First-principles data

crystal  symmetry  case  functional  remark  result
aluminum nitride AlN  -  (11-20) slab, 7.8 Å thick  GGA-PBE  -  nearest-neighbor distance averaged over all atoms 1.853 Å; slab thickness d between the centres of the outermost atoms 6.263 Å; minimum distance between any two atoms 1.802 Å
Ge4Si3C  No. 8  (010) slab, 7.5 Å thick  GGA-PBEsol  -  nearest-neighbor distance averaged over all atoms 2.157 Å; slab thickness d between the centres of the outermost atoms 6.603 Å; minimum distance between any two atoms 1.800 Å
K4PtNi  R-3m  (11-20) surface, 8.0 Å film  GGA-PBEsol  -  nearest-neighbor distance averaged over all atoms 3.154 Å; slab thickness d between the centres of the outermost atoms 5.542 Å; minimum distance between any two atoms 3.108 Å
alpha-CdSO4  -  (100) slab, 16.4 Å thick  GGA-PBE  -  nearest-neighbor distance averaged over all atoms 1.621 Å; slab thickness d between the centres of the outermost atoms 15.49 Å; minimum distance between any two atoms 1.483 Å
lithium copper oxide LiCuO2  No. 12  (100) slab, 10.0 Å thick  GGA-PBEsol  -  nearest-neighbor distance averaged over all atoms 1.889 Å; slab thickness d between the centres of the outermost atoms 8.110 Å; minimum distance between any two atoms 1.831 Å
Ti2Ag intermetallic  -  thin film exposing the (001) face, ≈12 Å thick, Ti → Hf substitution at the outermost Ti sites  LDA  -  nearest-neighbor distance averaged over all atoms 2.809 Å; thickness between the outermost atoms 10.12 Å; substituent–host nearest-neighbor distance in the film 2.933 Å
rhodium iridium oxide RhIrO4  No. 65  (010) slab, 6.4 Å thick  GGA-PBE  -  nearest-neighbor distance averaged over all atoms 1.969 Å; slab thickness d between the centres of the outermost atoms 5.812 Å; minimum distance between any two atoms 1.966 Å
molybdenum phosphide MoP2  No. 36  (010) slab, 16.8 Å thick  GGA-PBE  -  nearest-neighbor distance averaged over all atoms 2.280 Å; slab thickness d between the centres of the outermost atoms 15.74 Å; minimum distance between any two atoms 2.161 Å
aluminum gallium nitride Al5GaN6  No. 157  (10-10) slab, 4.7 Å thick  GGA-PBEsol  -  nearest-neighbor distance averaged over all atoms 1.830 Å; slab thickness d between the centres of the outermost atoms 3.231 Å; minimum distance between any two atoms 1.795 Å
Hg2SSe  No. 8  (010) slab, 8.5 Å thick  GGA-PBEsol  -  nearest-neighbor distance averaged over all atoms 2.520 Å; slab thickness d between the centres of the outermost atoms 6.876 Å; minimum distance between any two atoms 2.396 Å
zinc-blende ZnS  F-43m  (110) surface, 15.4 Å film  GGA-PBE  -  nearest-neighbor distance averaged over all atoms 2.323 Å; slab thickness d between the centres of the outermost atoms 13.75 Å; minimum distance between any two atoms 2.275 Å
tungsten molybdenum silicide WMoSi4  No. 12  (100) slab, 15.6 Å thick  GGA-PBEsol  -  nearest-neighbor distance averaged over all atoms 2.560 Å; slab thickness d between the centres of the outermost atoms 14.16 Å; minimum distance between any two atoms 2.511 Å
PtCuAl intermetallic  No. 46  (010) slab, 9.8 Å thick  GGA-PBE  -  nearest-neighbor distance averaged over all atoms 2.434 Å; slab thickness d between the centres of the outermost atoms 8.197 Å; minimum distance between any two atoms 2.293 Å
cobalt nickel boride CoNiB2  No. 11  (100) slab, 3.7 Å thick  GGA-PBEsol  -  nearest-neighbor distance averaged over all atoms 1.844 Å; slab thickness d between the centres of the outermost atoms 2.414 Å; minimum distance between any two atoms 1.706 Å
nickel thallium sulfide Ni2TlS2  No. 139  (101) slab, 3.6 Å thick  GGA-PBEsol  -  nearest-neighbor distance averaged over all atoms 2.302 Å; slab thickness d between the centres of the outermost atoms 2.484 Å; minimum distance between any two atoms 2.074 Å
gallium germanide Ga3Ge2  No. 166  (10-11) slab, 10.5 Å thick  GGA-PBE  -  nearest-neighbor distance averaged over all atoms 2.692 Å; slab thickness d between the centres of the outermost atoms 8.697 Å; minimum distance between any two atoms 2.605 Å
Nb2CN  No. 12  (010) slab, 6.3 Å thick  GGA-PBE  -  nearest-neighbor distance averaged over all atoms 2.087 Å; slab thickness d between the centres of the outermost atoms 4.867 Å; minimum distance between any two atoms 2.039 Å
aluminum antimonide AlSb  -  (110) slab, 19.5 Å thick  LDA  -  nearest-neighbor distance averaged over all atoms 2.635 Å; slab thickness d between the centres of the outermost atoms 17.79 Å; minimum distance between any two atoms 2.615 Å
SnGeSe4  No. 10  two-dimensional crystal, thickness of 2 layers  PBE+D3(BJ)  -  nearest-neighbor distance averaged over all atoms 2.613 Å; thickness between the outermost atoms 9.101 Å; average spacing between neighboring layers 5.952 Å
AgCu4Al5 intermetallic  No. 8  (010) slab, 6.1 Å thick  GGA-PBEsol  -  nearest-neighbor distance averaged over all atoms 2.489 Å; slab thickness d between the centres of the outermost atoms 4.330 Å; minimum distance between any two atoms 2.426 Å
ruthenium cobalt silicide RuCoSi2  -  thin film exposing the (001) face, ≈9 Å thick, Ru → Ir substitution at the outermost Ru sites  GGA-PBEsol  -  nearest-neighbor distance averaged over all atoms 2.333 Å; thickness between the outermost atoms 7.479 Å; substituent–host nearest-neighbor distance in the film 2.361 Å
CsSbF6  No. 148  (11-20) slab, 3.8 Å thick  r²SCAN  -  nearest-neighbor distance averaged over all atoms 2.039 Å; minimum distance between any two atoms 1.893 Å
magnesium zinc oxide MgZnO2  No. 166  (10-10) slab, 4.3 Å thick  GGA-PBEsol  -  nearest-neighbor distance averaged over all atoms 1.894 Å; slab thickness d between the centres of the outermost atoms 4.442 Å; minimum distance between any two atoms 1.764 Å
Co3Pd4 intermetallic  No. 12  (100) slab, 10.5 Å thick  LDA  -  nearest-neighbor distance averaged over all atoms 2.489 Å; slab thickness d between the centres of the outermost atoms 9.449 Å; minimum distance between any two atoms 2.458 Å
SnGe4SeTe4  No. 160  (11-20) slab, 8.4 Å thick  GGA-PBEsol  -  nearest-neighbor distance averaged over all atoms 2.741 Å; slab thickness d between the centres of the outermost atoms 6.538 Å; minimum distance between any two atoms 2.592 Å
lead zinc sulfide PbZnS2  No. 8  (010) slab, 3.8 Å thick  GGA-PBEsol  doubtful: the cells may differ in a second way, such as a distortion that only some of them made, so their differences needn't come from the stated change  nearest-neighbor distance averaged over all atoms 2.357 Å; slab thickness d between the centres of the outermost atoms 1.729 Å; minimum distance between any two atoms 2.250 Å
beta-MoNi4  -  (110) slab, 8.1 Å thick  GGA-PBE  -  nearest-neighbor distance averaged over all atoms 2.470 Å; slab thickness d between the centres of the outermost atoms 7.038 Å; minimum distance between any two atoms 2.454 Å
palladium nickel silicide PdNiSi  No. 189  (10-10) slab, 10.6 Å thick  GGA-PBE  -  nearest-neighbor distance averaged over all atoms 2.351 Å; slab thickness d between the centres of the outermost atoms 9.288 Å; minimum distance between any two atoms 2.282 Å
Y2C  -  (11-20) film, about 7 Å thick, with Ti for the outermost Y  GGA-PBEsol  -  nearest-neighbor distance averaged over all atoms 2.124 Å; thickness between the outermost atoms 4.597 Å; substituent–host nearest-neighbor distance in the film 2.010 Å
LiZnP  F-43m  (110) surface, 18.3 Å film  GGA-PBE  -  nearest-neighbor distance averaged over all atoms 2.459 Å; slab thickness d between the centres of the outermost atoms 16.64 Å; minimum distance between any two atoms 2.365 Å
MgZnPI  No. 156  (11-20) slab, 4.3 Å thick  GGA-PBEsol  -  nearest-neighbor distance averaged over all atoms 2.372 Å; slab thickness d between the centres of the outermost atoms 2.938 Å; minimum distance between any two atoms 2.197 Å
In2AlAsSb2  No. 156  (11-20) slab, 4.5 Å thick  GGA-PBE  -  nearest-neighbor distance averaged over all atoms 2.645 Å; slab thickness d between the centres of the outermost atoms 3.142 Å; minimum distance between any two atoms 2.625 Å